formula; functional; remark; result
AuZn(110)/HfSiO4(101); r2SCAN+rVV10; this method failed a lab check: work of separation; work of separation 1.18 J/m²
Ti2AlC(0001)/ScAuSn(110); r2SCAN+rVV10; this method failed a lab check: work of separation; work of separation 3.57 J/m²
WTeSe/Mo0.75W0.25Se2 van der Waals heterostructure; r2SCAN+rVV10 with HSE06 band edges; this method failed a lab check: barrier for holes; barrier height for holes going from Mo0.75W0.25Se2 to WTeSe -0.135 eV
HfS2/PtSe2 van der Waals heterostructure; r2SCAN+rVV10; -; "binding energy per unit area 14.2 meV Å⁻²; van der Waals gap 3.39 angstrom; interface dipole barrier 0.0455 eV"
R-3m SrSn2As2(0001) on P42/mnm MoO2(101); r2SCAN+rVV10; -; "work of separation 0.743 J/m²; minimum interfacial distance 2.46 angstrom"
GeSb2Te4(0001)/Ba2HfS4(101); r2SCAN+rVV10; -; "work of separation 0.291 J/m²; minimum interfacial distance 2.97 angstrom; potential step due to the interface dipole 0.397 eV"
Pm-3m ScRh3(111) on P63/mmc Os(0001); r2SCAN+rVV10; -; "work of separation 5.57 J/m²; minimum interfacial distance 2.64 angstrom; work function of ScRh3 minus that of Os -1.12 eV"
Pmmn Cu3Sn(001) on F-43m GaAs(100); r2SCAN+rVV10 with HSE06 band edges; this method failed a lab check: a barrier's change between two metals on one substrate; "Schottky barrier height for electrons 0.759 eV; Schottky barrier height for holes 0.547 eV"
RuAl(110) on YOF(0001); r2SCAN+rVV10; -; interlayer distance at the interface 2.23 angstrom
CdCN2(01-12)/RuP2(010); r2SCAN+rVV10; -; "work of separation 1.15 J/m²; minimum interfacial distance 2.38 angstrom; potential step due to the interface dipole -0.872 eV"
HfSi2(010)/SrY2O4(001); r2SCAN+rVV10 with HSE06 band edges; this method failed a lab check: a barrier's change between two metals on one substrate; "Schottky barrier height for electrons 1.62 eV; Schottky barrier height for holes 3.68 eV"
NiS(11-20)/LaCu2(10-11); r2SCAN+rVV10; -; "work of separation 3.05 J/m²; minimum interfacial distance 2.21 angstrom; work function of NiS minus that of LaCu2 2.58 eV"
NbRh3(100)/Ba3In2O6(001); r2SCAN+rVV10 with HSE06 band edges; this method failed a lab check: a barrier's change between two metals on one substrate; "Schottky barrier height for electrons 0.313 eV; Schottky barrier height for holes 1.80 eV"
InSb(110) grown on AgInTe2(110); r2SCAN+rVV10 with HSE06 band edges; -; "barrier height for holes going from InSb to AgInTe2 0.445 eV; barrier height for electrons going from AgInTe2 to InSb -0.263 eV"
Na(110)/CaGa2As2(11-20); r2SCAN+rVV10 with HSE06 band edges; this method failed a lab check: a barrier's change between two metals on one substrate; "Schottky barrier height for electrons 0.802 eV; Schottky barrier height for holes -0.399 eV"
SrMoO4(101) grown on Ge(111), coincidence cell 3; r2SCAN+rVV10 with HSE06 band edges; -; "barrier height for holes going from SrMoO4 to Ge -4.13 eV; barrier height for electrons going from Ge to SrMoO4 0.383 eV"